Computed values

compound; system; functional; remark; result
fluorinated monoclinic HfO2(-111), with 18.3 F per nm²; one impact of a neutral 25 eV He atom, incident along the normal, on a line that passes 1.14 Å from F 1.0 Å above the top and 1.30 Å from Hf 0.5 Å below the top, slab at 0 K, depths below the host's highest atom, negative above it; r2SCAN molecular dynamics; "the total energy wasn't well conserved; one trajectory, not a mean"; "projectile KE after 0.4 fs 24.99 eV; projectile KE after 2.2 fs 24.93 eV; projectile KE after 4.1 fs 24.22 eV; projectile KE after 6.1 fs 21.37 eV; projectile KE after 8.1 fs 20.45 eV; projectile KE after 10.2 fs 20.90 eV"
(2×1)-reconstructed silicon (100) surface with one fluorine atom bonded to each dimer atom; one impact of a neutral 50 eV Ar atom, tilted 75° from normal incidence, impact parameter 1.24 Å relative to F 1.5 Å above the top and 0.74 Å relative to F 1.5 Å above the top, 0 K, depth referenced to the highest host atom (negative above); r2SCAN molecular dynamics; one trajectory, not a mean; projectile KE after 98.2 fs 42.53 eV
Cl-exchanged α-quartz SiO2(0001) (9.7 geminal silanols per nm², 6.3 OH→Cl exchanges per nm²); one impact of a neutral 25 eV Ar atom, incident along the normal, aimed at a point 0.1 Å from the highest Si atom, on a line that passes 1.97 Å from Cl 2.7 Å above the top and 1.32 Å from H 1.7 Å above the top, slab at 0 K, at the moment of the greatest force on the projectile; r2SCAN molecular dynamics; "the total energy wasn't well conserved; one trajectory, not a mean"; projectile kinetic energy Ek 6.22 eV